C6H4ClNO2 [P1], at 4 GPa; HSE06+D3(BJ) (remark: without LO-TO splitting); top zone-centre optical mode 3276 cm-1